Computed values

Crystal; Symmetry; Theory; Result
CoTa2F12; #2; r²SCAN+U+rVV10; net magnetization 0.20 μ_B/atom
Nb3AlB8; #191; r2SCAN meta-GGA; "unscreened Drude plasma energy 5.75 eV; smallest principal Drude plasma energy ħω_p 4.71 eV; lowest bulk plasmon energy 23.39 eV; plasmonic FOM (−Re ε/Im ε) at 633 nm 0.20; solar absorptance of an opaque sample 36 %; light transmittance τv of a 10 nm layer 23 %"
Ca3Pd4Sn2P2; #164; r2SCAN meta-GGA; "L* 75; a* -3; CIELAB yellow-blue coordinate b* -4; chroma in the CIE L*a*b* colour space 5"
La2Ni3AuSi4; #115; r2SCAN meta-GGA; "interband ε2 at 0.5 eV 41; interband ε2 at 0.75 eV 29; interband ε2 at 1 eV 26; interband ε2 at 1.25 eV 23; interband ε2 at 1.5 eV 15; interband ε2 at 2 eV 13"